DFT results

optB88-vdW predicts that a Na-on-Sc substitution in Sc$_6$WO$_{12}$ (space group R$\bar{3}$) (16.7% Na) has a total magnetic moment per cell of 2 Bohr magnetons and a largest atomic spin magnetic moment of 0.658 Bohr magnetons.
HSE predicts that Ni4PtLa (space group Cmmm) (remark: doubtful) has a volume of 15.7 A^3/atom.
HISS gives the Co2RhFe3 (110) surface (space group P4/mmm) (8.1 Å slab) a net magnetization of 2.33 μB per atom.
r²SCAN predicts that Ru3OsP2O10 (space group C2/m) has a N(E) within ~0.4 eV of EF of 0.170 states/eV per atom and an alloy formation enthalpy from the I41/amd parent compounds Os2PO5 and Ru2PO5 of -3.737 meV per atom.